Calculated properties

tetragonal ScMgNO (P4/mmm, no. 123); HSEsol; computed smallest valence-to-conduction band gap at the same k-point: 1.882 eV
trigonal WSnS₃Se (P3m1, no. 156); r2SCAN+rVV10; crystal density: 6.222 g/cm³; mean nearest-neighbour distance: 2.515 Å; unit-cell parameter a: 3.511 Å; c: 11.94 Å; mean bond length between the W site and its 6 nearest neighbours: 2.463 Å
trigonal ZrLaSbO₆ (P312, no. 149); HLE17 (remark: doubtful); orientationally averaged effective hole mass (harmonic average): 3.941 m_e
LaYBi2O4Se2 (Amm2); DFT (r2SCAN); orientationally averaged effective hole mass (harmonic average): 0.827 m_e; highest Gamma-point phonon wavenumber of the calculated cell: 541.3 cm⁻¹; formation energy referenced to the I4mm phases of LaBiO₂Se and YBiO₂Se: 3.134 meV/atom
rhombohedral RuMn₂Ti₂ (R3̄m, no. 166); r2SCAN+rVV10 (remark: doubtful); ΔH_f: -0.2 eV per atom
hexagonal InMoTiC (P6̄m2, no. 187); DFT (r2SCAN); ΔH_f: -0.5 eV per atom
orthorhombic PtIrMoW (Pmmm, no. 47); DFT (r2SCAN); unit-cell parameter a: 3.854 Å; cell length b: 3.868 Å; c: 4.020 Å; crystal density: 18.48 g/cm³; mean nearest-neighbour distance: 2.730 Å
monoclinic ordered SnS₀.₂₅Te₀.₇₅ (C2/m, no. 12); mBEEF (remark: doubtful: it includes the strain energy of another functional's geometry); ΔH_f: -0.2 eV per atom
tetragonal RbFr₂H₃ (I4/mmm, no. 139), -3% biaxial strain in the (100) plane, other dimensions held; revTPSS; total energy per atom referenced to zero strain: 5.056 meV/atom; half-trace of the in-plane stress tensor (compression negative): -0.814 GPa
Ca2AuIn (P4/mmm); DFT (r2SCAN); computed band gap E_g: 0.0 eV
tetragonal ZrSc₂CdO (P4/mmm, no. 123); DFT (r2SCAN); computed band gap E_g: 0.0 eV
L12 Pd₃Pt (Pm3̄m, no. 221); BEEF-vdW; near-Fermi-level density of states (DOS, window half-width ≈ 0.2 eV): 2.155 states/eV per atom; average Fermi velocity: 2.425 10⁵ m/s; Drude ħω_p (rms average over x, y and z): 6.531 eV; mean ρ_0 × λ over crystal directions: 4.614 10⁻¹⁶ Ω m²
tetragonal InCoSc₂ (P4/mmm, no. 123), -0.5% biaxial strain in the (100) plane; DFT (r2SCAN); lowest zone-centre optic mode frequency (negative when imaginary): 123.0 cm⁻¹
hexagonal RuB (P6̄m2, no. 187); DFT (PBEsol); Debye temperature from elastic constants: 701.7 K
Ba4PBiO (I4mm); vdW-DF-cx; volume: 34 A^3/atom
orthorhombic TiNbC₂ (Pmmn, no. 59); r2SCAN+SOC; volume: 11 A^3/atom
cubic WV₄Ta (F4̄3m, no. 216); hybrid DFT (HSE06); ΔH_f: -0.2 eV per atom
trigonal NbTiP₂ (P3̄m1, no. 164); DFT (r2SCAN); lowest zone-centre optic mode frequency (negative when imaginary): 210.9 cm⁻¹; phonon-limited basal-plane resistivity at 300 K: 40.41 μΩ·cm; phonon-limited electrical resistivity ρ_c at 300 K: 31.74 μΩ·cm; electron-phonon coupling parameter: 0.516; average distance an electron travels between collisions at 300 K: 3.197 nm
monoclinic Bi₃AsS₂Se₄ (Cm, no. 8); rVV10 (remark: doubtful: the gap is so narrow that the bands may be inverted); CBM effective mass: 0.34 m_e
monoclinic MoSnS₄ (Pm, no. 6); HSE06+D3(BJ); ΔH_f: -0.4 eV per atom
Pt4AgTi3Cu2 (Pmmm); DFT (PBEsol); polycrystalline shear wave velocity: 2.317 km/s; Debye temperature from elastic constants: 317.3 K
monoclinic Ge₂Zn₃O₅ (Cm, no. 8); DFT (r2SCAN); lowest zone-centre optic mode frequency (negative when imaginary): 62.16 cm⁻¹
tetragonal ordered AlP₀.₅As₀.₅ (P4̄m2, no. 115); DFT (LDA); computed smallest valence-to-conduction band gap at the same k-point: 1.319 eV
HfZr2MoN4 (P3m1); WC; computed band gap E_g: 0.0 eV
trigonal W₄V₅ (P3̄m1, no. 164); DFT (PBEsol); lowest zone-centre optic mode frequency (negative when imaginary): 112.1 cm⁻¹; phonon-limited basal-plane resistivity at 300 K: 9.814 μΩ·cm; phonon-limited electrical resistivity ρ_c at 300 K: 11.12 μΩ·cm; electron-phonon coupling parameter: 0.507; average distance an electron travels between collisions at 300 K: 6.885 nm
NaAg2TiF7 (Cm); DFT (LDA) (remark: doubtful: it includes the strain energy of another functional's geometry); formation energy referenced to the R3m phases of Ag₃TiF₇ and Na₃TiF₇: 7.056 meV/atom
tetragonal IrRuSc₂ (P4/mmm, no. 123); DFT (LDA) (remark: doubtful); near-Fermi-level density of states (DOS, window half-width ≈ 0.2 eV): 0.434 states/eV per atom; average Fermi velocity: 6.361 10⁵ m/s
cubic PtTiBa₂O₆ (Fm3̄m, no. 225), on the lattice of Ba2ZrPtO6; DFT (r2SCAN); mean nearest-neighbour distance: 2.205 Å; mean bond length between the Ti site and its 6 nearest neighbours: 2.023 Å
PbRhCl6 (R-3m), on the lattice of BaRhCl6; DFT (PBEsol); near-Fermi-level density of states (DOS, window half-width ≈ 0.2 eV): 0.818 states/eV per atom; spin polarization P close to the Fermi level: -34.06 %; largest on-site spin moment: 0.403 μB
rock-salt ScS (Fm-3m), -2.25% uniaxial strain along [001], other dimensions held; LAK; near-Fermi-level density of states (DOS, window half-width ≈ 0.2 eV): 0.515 states/eV per atom; average Fermi velocity: 7.453 10⁵ m/s; total energy per atom referenced to zero strain: 9.006 meV/atom; σ (uniaxial, tension positive): -6.362 GPa
tetragonal Sn₂AgMgSr (I4̄m2, no. 119); HSE03; elastic modulus C33: 97.23 GPa; elastic modulus C44: 28.50 GPa; isotropic Poisson ratio (VRH): 0.266; longitudinal wave velocity of the polycrystalline aggregate: 3.790 km/s; polycrystalline shear wave velocity: 2.141 km/s; Debye temperature from elastic constants: 237.1 K
monoclinic ordered Hg₀.₅Cd₀.₅Se₀.₇₅Te₀.₂₅ (Pm, no. 6), +1.5% biaxial strain in the (100) plane; PET-OMAD-S+D3(BJ) (machine-learned potential) (remark: without LO-TO splitting); highest optical phonon frequency at Γ: 193 cm⁻¹